{"compound": "monoclinic Ba₃Ag₂S₄", "space_group": "C2/m", "method": "r²SCAN+rVV10", "stiffness matrix element C46 [GPa]": 3.4}
{"compound": "orthorhombic Cs₂SrCdSb₂", "space_group": "Pmc2₁", "method": "r²SCAN+rVV10 shifted to the HSE06 gap", "calculated absorption edge offset above Eg [eV]": 0.16, "photon energy hν at the 10 per micron onset of direct absorption [eV]": 1.94, "direct absorption coefficient at 589 nm [per μm]": 13, "ideal solar cell efficiency η (thickness L = 0.5 μm, direct absorption) [%]": 25.3}